Calculated properties

[PBEsol ΔSCF on r2SCAN+rVV10 geometries] Si(100)-p(2×2) (clean, buckled dimers), Al atom (bonded to 3 N, and to Si of the surface) of intact adsorbed Al(NMe2)3, surface coverage 0.85 nm⁻² (remark: its lab check passed, but had no case like this; its calibration, in a metal, may not carry over): Al 2p3/2 core-electron binding energy (CEBE) from the adsorbate-free substrate's vacuum level on a scale anchored to one measured line = 78.85 eV
[binary-encounter-Bethe (BEB) theory on Hartree-Fock orbitals with an ωB97M-V threshold] gaseous Ti(O)H2, name: dihydridooxotitanium (remark: not checked against measurements; Hartree-Fock's electronic state may differ from DFT's): total electron-impact ionization cross section at 100 eV = 5.78 Å², total electron-impact ionization cross section at 200 eV = 4.73 Å², total electron-impact ionization cross section at 500 eV = 2.87 Å², total electron-impact ionization cross section at 1000 eV = 1.77 Å²
[r2SCAN-D4//ωB97X-D3(BJ)] gas-phase dissociative electron attachment e⁻ + ZrCpF → ZrCp⁻ + F (remark: not checked against measurements): thermodynamic threshold (T = 0 K) = 6.22 eV
[harmonic transition-state theory on rev-vdW-DF2] conversion of the adsorbates Al(CH3CH(CH2)CH3)3 and CuCl into the adsorbates Al(CH3CH(CH2)CH3)3Cl and Cu on θ-CuAl2(001) terminated by aluminum (remark: this method missed its lab check on barriers; only an estimate, as no saddle converged; further bonds break past the saddle): log10 of the forward rate constant in s⁻¹ at 200 °C, per site at unit coverages = 1.2, log10 of the forward rate constant in s⁻¹ at 300 °C, per site at unit coverages = 3.0, log10 of the forward rate constant in s⁻¹ at 400 °C, per site at unit coverages = 4.2
[DFT-r2SCAN] amorphous InGaO_x (In/Ga = 2/1), O atom (neighbours In at 2.09 Å (which has 3 O), In at 2.12 Å (6 O), In at 2.14 Å (5 O); 2.69 Å from the defect) at an O vacancy (charge +1; the missing O was bonded to 3 In; nearest metals In at 1.9 Å, In at 2.1 Å, In at 2.3 Å, In at 3.4 Å and In at 3.4 Å) (remark: a learned potential made the glass; this form is never the stable one in HSE06): atomic s spin population ρs in the PAW sphere = 0.006 electrons, p component of the local spin magnetization in the PAW sphere = 0.046 electrons
[LAK + Landauer transport] fcc-Al Σ9 ATGB with boundary planes (5 5 11) and (1 1 13) and rotation axis [1-10] (remark: the same calculation in r2SCAN missed its lab check; may depend on the cell's size): Sharvin-corrected specific resistance = 0.336 fΩ m², mean electron reflectance with the (5 5 11) grain as the incident side = 31.5 %, mean electron reflectance with the (1 1 13) grain as the incident side = 33.0 %, area-normalized Landauer conductance = 0.9600 ×10¹⁵ S/m²
[LC-ωPBE-D3(BJ)/SMD//B3LYP-D4] HF-induced splitting of GeF3-OGe(OH)3 (GeO2 model cluster) at its Ge–O bond under aqueous conditions, associative attack at 1 molar etchant, with 3 more water molecules included explicitly (remark: this method missed its lab check): Gibbs energy of activation at 25 °C taken as the largest increase from the reactants or any preceding minimum = 31.2 kJ/mol, decadic logarithm of the Eyring–Polanyi rate per bond in s⁻¹ at 25 °C with etchant at 1 mol dm⁻³ = 7.3
[DFT (LDA)] rutile-phase TiO2 containing 1 Mg in place of Ti and 1 vacant O site per 8 formula units, lowest-energy configuration found, (110) film epitaxially strained to SnO2, space group P1, ideal rutile axes with a ≤ b, single domain at 0 K and constant strain (remark: the same calculation in r2SCAN+rVV10 missed its lab check; for one orientation of the dopants; the cell is polar, so this may be a frozen ferroelectric's response; undoped rutile TiO2 comes out much too soft): large-signal out-of-plane permittivity over ±1 MV/cm = 31.4, P(1 MV/cm) − P(0) along the film normal = 2.69 μC/cm2, stored energy density at an out-of-plane field of 1 MV/cm = 1.34 J/cm³
[DFT-HSE06] amorphous InGaO_x (In/Ga = 1/2), O vacancy (charge +1; the missing O was bonded to 3 Ga; nearest metals Ga at 2.0 Å, Ga at 2.1 Å, Ga at 2.4 Å, Ga at 2.8 Å and Ga at 3.3 Å) (remark: not checked against measurements; a learned potential made the glass): energy relative to the average of the states with one more and one fewer electron (positive means this form is never stable) = 1.18 eV
[rev-vdW-DF2//r2SCAN+rVV10] hydroxylated (101) face of α-cristobalite (SiO2) bearing 4.9 Q³ silanols per nm², etch step (*O)2(*S)SiF + HF(g) + HF(g) → (*O)2SiF2 + *SH + HF(g) (HF breaking the Si-S back bond, with a second HF as the proton's relay; S in place of one of the site's O neighbours), 1.63 nm² surface cell (remark: r2SCAN+rVV10 missed its lab check on barriers): intrinsic activation barrier (referenced to the adsorbed reactants) = 1.26 eV, barrier height relative to the separated reactants = 0.21 eV, Ea,rev (from adsorbed products) = 0.42 eV
[ωB97M-V without VV10//ωB97X-D3(BJ)] gaseous InMe2(OCH2CF3), name: dimethyl(2,2,2-trifluoroethoxo)indium: μ_tot = 2.94 D
[B2GP-PLYP-D3(BJ)//ωB97X-D3(BJ)] gas-phase dissociation AlH2(tBu) → AlH2 + tBu (remark: not checked against measurements): BDE(0 K) = 2.86 eV
[ωB97M-V//ωB97X-D3(BJ)] F⁻ formation from gaseous CF2I by electron-induced ion-pair dissociation, leaving CFI⁺ (remark: not checked against measurements): thermodynamic threshold (T = 0 K) = 10.14 eV
[DFT-HSE06] diamond (C), Cl(C): nearest-neighbor Cl-C distance (charge state +2) = 1.74 Å, distance of the Cl atom from the lattice site, charge +2 = 0.17 Å, nearest-neighbor Cl-C distance (charge state +1) = 1.74 Å, distance of the Cl atom from the lattice site, charge +1 = 0.33 Å, nearest-neighbor Cl-C distance (charge state 0) = 1.72 Å, distance of the Cl atom from the lattice site, charge 0 = 0.34 Å
[rev-vdW-DF2//r2SCAN+rVV10] initially clean Ge(100)-p(2×2) with buckled dimers after adsorption of 1.6 Br atoms per nm², reaction Br(g) → Br(surface), 1.28 nm² surface cell (remark: r2SCAN+rVV10 missed its lab check on metals): avg. reaction energy, zero to current coverage = -3.02 eV
[CCSD(T)//ωB97X-D3(BJ)] gas-phase dissociation ZnMe(SMe) → ZnMe + SMe (remark: not checked against measurements): BDE(0 K) = 3.48 eV
[ωB97M-V//ωB97X-D3(BJ)] the gas-phase dissociative ionization e⁻ + AsF2Br → AsFBr⁺ + F + 2 e⁻ (remark: not checked against measurements): thermodynamic threshold (T = 0 K) = 13.34 eV
[rev-vdW-DF2] H atom adsorbed on Mo(321) at a Cl precoverage of 9.0 nm⁻², surface cell area 1.11 nm²: q_ads (Bader) = -0.39 e, Δφ on adsorption = 0.01 eV, harmonic ν_max of the adsorbate = 1323 cm^-1
[DFT-PBEsol] erbium-doped HfO2, monoclinic P21/c polymorph, 6.25% cation-site substitution, 1.56% of O sites vacant as compensation, Hf30Er2O63 SQS supercell, one configuration, matched to the polar phase's (001) plane at -2% biaxial strain, own lowest-energy orientation (remark: not checked against measurements): shortest pseudocubic lattice parameter = 4.931 Å, length of the middle pseudocubic axis = 5.135 Å, longest pseudocubic lattice constant = 5.373 Å
[ωB97M-V//ωB97X-D3(BJ)] the gas-phase dissociative electron attachment e⁻ + Hf(NMe2)4 → Hf(NMe2)3 + NMe2⁻ (remark: not checked against measurements): thermodynamic threshold (T = 0 K) = 3.69 eV
[transition-state theory on HSE06-D3(BJ)//r2SCAN+rVV10] amorphous HfO2 surface with an OH density of 6.7 nm⁻², reaction O-H* + Hf(NMe2)4 → O-Hf(NMe2)3* + HNMe2 (Hf(NMe2)4 = tetrakis(dimethylamido)hafnium) at a full inhibitor layer of ethanol (bound by EtOH + OH* → C2H5O* + H2O; 5.9 per nm²), 1.19 nm² slab cell, gas phase at 10 Pa (remark: not checked against measurements; a lower path may exist; from a constrained structure, not a true saddle; one patch of a glass that a learned potential made; with estimated vibrations): log10 of the forward rate constant from the adsorbed state (s⁻¹) at 250 °C = -32.6
[rev-vdW-DF2] the reaction CHCHCO* → CCHCO* + H* on Ru(0001) (remark: not checked against measurements): reaction energy at infinite separation of the adsorbed species = -0.20 eV
[DFT-r2SCAN] Re2Al in I4/mmm, Al_Re–V_Re defect complex (remark: this method missed its lab check on diffusion in compounds; uses lower magnetic states in which it wasn't relaxed): in-plane migration energy Em (⊥ c) = 2.53 eV, activation enthalpy of diffusion perpendicular to c, ΔHf + ΔHm, at stoichiometry and 300 °C = 5.59 eV
[LAK on r2SCAN geometries] amorphous indium gallium zinc oxide with an atomic ratio of In:Ga:Zn = 5:1:6, Zn atom (bonded to 4 O; 3.62 Å from the defect) at an O vacancy (charge 0; the missing O was bonded to 2 In, 1 Ga and 1 Zn; nearest metals Ga at 1.6 Å, In at 1.8 Å, Zn at 2.3 Å, In at 2.7 Å and In at 3.5 Å) (remark: such values missed their lab check; a learned potential made the glass): ⁶⁷Zn quadrupole coupling constant (C_Q) = -20.6 MHz
[r2SCAN with half a core hole] amorphous indium gallium zinc oxide with an atomic ratio of In:Ga:Zn = 2:1:2, O atom (neighbours Zn at 1.99 Å (which has 4 O), In at 2.05 Å (4 O), In at 2.12 Å (5 O), Zn at 2.12 Å (4 O); 3.0 Å from the defect) at an O vacancy (charge 0; the missing O was bonded to 1 In, 1 Ga and 1 Zn; nearest metals Ga at 1.6 Å, Zn at 1.6 Å, In at 2.0 Å, In at 3.5 Å and Ga at 3.6 Å), broadening of 1 eV, energy axis shifted so the ZnO peak matches experiment (remark: not checked against measurements; a learned potential made the glass): X-ray absorption cross-section σ at O K-edge peak 1 of 3 = 0.83 Mb, O K-edge absorption cross section at the 2nd of 3 peaks = 0.85 Mb, O K-edge XAS peak height (absolute cross section, 3rd of 3 peaks) = 0.77 Mb
[DFT (LDA)] (La, Al) co-doped Ruddlesden-Popper Sr4Ti3O10 (1 La on Sr sites and 1 Al on Ti sites per 2 formula units), lowest arrangement found, stress-free, space group C2, the ideal Ruddlesden-Popper cell's axes a ≤ b, single domain at 0 K and fixed strain (remark: the same calculation in r2SCAN+rVV10 missed its lab check; functionals disagree over twofold along one direction; the soft mode is very sensitive to the pseudopotentials): isotropic average of the static dielectric tensor = 79.9, static dielectric tensor component εaa = 131, εb(0) = 82.3, static k value in the c direction = 26.8
[ωB97M-V//ωB97X-D3(BJ)] gas-phase ion-pair formation e⁻ + BF3(thf) → BF2(thf)⁺ + F⁻ + e⁻, thf: tetrahydrofuran (remark: not checked against measurements): thermodynamic threshold (T = 0 K) = 8.64 eV
[ωB97M-V//ωB97X-D3(BJ)] gas-phase abstraction Ru(CH2CHCHCH2)(PhEt) + CH3 → Ru(cyclo[C(CHCH3)CHCHCHCHCH])(CH2CHCHCH2) + CH4, PhEt: ethylbenzene: Eckart transmission coefficient for the highest-energy transition state at 100 °C = 9.5, Eckart transmission coefficient for the highest-energy transition state at 200 °C = 3.7, Eckart transmission coefficient for the highest-energy transition state at 300 °C = 2.4, Eckart transmission coefficient for the highest-energy transition state at 400 °C = 1.9
[B2GP-PLYP-D3(BJ)//ωB97X-D3(BJ)] gas-phase dissociative electron attachment e⁻ + SeH(SMe) → SeH + SMe⁻ (remark: not checked against measurements): thermodynamic threshold (T = 0 K) = 0.55 eV
[DFT-r2SCAN] amorphous indium gallium zinc oxide with an atomic ratio of In:Ga:Zn = 3:1:2, Zn atom (bonded to 4 O; 2.32 Å from the defect) at interstitial H (charge +1; as a hydroxyl; nearest metals Zn at 2.3 Å, Zn at 2.4 Å, In at 2.6 Å, In at 2.6 Å and In at 2.8 Å) (remark: not checked against measurements; a learned potential made the glass; without the cell's charged background, about 0.2 eV higher per unit of positive charge; with the core hole its sign may differ): ΔEB(Zn 1s, initial state) with respect to the pristine-film Zn average = 0.33 eV, Zn 1s binding energy shift in the initial-state approximation, relative to the same atom without the defect = 0.30 eV
[ωB97M-V//ωB97X-D3(BJ)] gas-phase dissociative electron attachment e⁻ + dmap → (CH3)2NCH2CHCH3 + O⁻, parent molecule: 1-dimethylamino-2-propoxyl radical (remark: not checked against measurements): thermodynamic threshold (T = 0 K) = 2.60 eV
[DFT-PBEsol] C on O's site in a stack of amorphous Al2O3 between Mo(110) electrodes, in the electrode's outer plane at interface 1, at a site bonded to 1 Al + 3 Mo, 8.9×10¹³ per cm² (remark: one site in one model; the defect moves or rebonds away from this site; another form of the defect shifts it differently; only its sign was checked against measurements): change in n-type Schottky barrier height, ΔSBH_n (positive with rising EWF) = 0.04 eV